Computed values

1. In6GaP4As3 (P1), neutral Ga-on-P antisite (site 1 of 4), 28-atom cell, from the pure elements: MACE-MPA-0+D3(BJ) (machine-learned potential) defect formation enthalpy ΔHf 1.2 eV
2. ZrNb3CN3 (P3m1), (11-20) surface, 4.6 Å film: r²SCAN WF 3.9 eV
3. PdNiIn₃(101̄0) slab (P3̄m1), slab thickness = 11.5 Å: r²SCAN γ_surf 1.3 J/m²
4. Sr₂Pt₄Al₃Si (C222), neutral vacant platinum site (site 3 of 3), 30-atom host supercell: GGA-PBEsol N(E) within ~0.4 eV of EF 0.511 states/eV per atom